strontium hexaboride [No. 221], lattice fixed to that of LaB6 | GGA-PBE | Hill-averaged shear modulus GH 117.7 GPa | modulus of elasticity (Hill average) 285.5 GPa | elastic stiffness constant C11 450.6 GPa | elastic stiffness constant C12 23.24 GPa | elastic stiffness constant C44 77.17 GPa | νH 0.213
2H-silicon carbide [No. 186] | HSE06@PBE | calculated minimum vertical band gap 5.081 eV; vs observed: SiC (3C, F-43m): smallest direct gap = 6.0 eV (298 K)